Calculated properties

[unimolecular rate theory on ωB97M(2)//PBE0-D3(BJ)] gaseous SiCl4, 10 Pa in N2 diluent (100 Pa) (remark: the same calculation in ωB97M-V missed its lab check on main-group rates): log k upper limit (base 10, k in s⁻¹) for total one-step unimolecular decomposition at 100 °C = -46.5, log k upper limit (base 10, k in s⁻¹) for total one-step unimolecular decomposition at 200 °C = -33.3, log k upper limit (base 10, k in s⁻¹) for total one-step unimolecular decomposition at 300 °C = -24.9, log k upper limit (base 10, k in s⁻¹) for total one-step unimolecular decomposition at 400 °C = -19.1
[unimolecular rate theory on ωB97M(2)//PBE0-D3(BJ)] gaseous CoCp2, 10 Pa in 100 Pa of N2 (remark: the same calculation in ωB97M-V missed its lab check on main-group rates; far from the other functionals; a ground state's spin is unsure): log k upper limit (base 10, k in s⁻¹) for total one-step unimolecular decomposition at 100 °C = -43.8, log k upper limit (base 10, k in s⁻¹) for total one-step unimolecular decomposition at 200 °C = -30.3, log k upper limit (base 10, k in s⁻¹) for total one-step unimolecular decomposition at 300 °C = -21.5, log k upper limit (base 10, k in s⁻¹) for total one-step unimolecular decomposition at 400 °C = -15.3
[unimolecular rate theory on PBE0-D3(BJ)] gaseous Ir(hfac)(CO)2, 10 Pa in 100 Pa of N2, hfac: hexafluoroacetylacetonate (remark: the same calculation in ωB97M-V missed its lab check on main-group rates): log k upper limit (base 10, k in s⁻¹) for total one-step unimolecular decomposition at 100 °C = -22.5, log k upper limit (base 10, k in s⁻¹) for total one-step unimolecular decomposition at 200 °C = -14.6, log k upper limit (base 10, k in s⁻¹) for total one-step unimolecular decomposition at 300 °C = -9.0, log k upper limit (base 10, k in s⁻¹) for total one-step unimolecular decomposition at 400 °C = -4.9, temperature at which the upper bound on the total single-step unimolecular decomposition rate constant reaches 0.01 s⁻¹ = 495 °C
[unimolecular rate theory on r2SCAN-D4//PBE0-D3(BJ)] gaseous MoCp2Cl2, 10 Pa in N2 diluent (100 Pa) (remark: the same calculation in ωB97M-V missed its lab check on main-group rates; the fastest channel needs a change of spin, so may be far slower): log k upper limit (base 10, k in s⁻¹) for total one-step unimolecular decomposition at 100 °C = -10.0, log k upper limit (base 10, k in s⁻¹) for total one-step unimolecular decomposition at 200 °C = -3.2, log k upper limit (base 10, k in s⁻¹) for total one-step unimolecular decomposition at 300 °C = 1.2, log k upper limit (base 10, k in s⁻¹) for total one-step unimolecular decomposition at 400 °C = 4.1, temperature at which the upper bound on the total single-step unimolecular decomposition rate constant reaches 0.01 s⁻¹ = 225 °C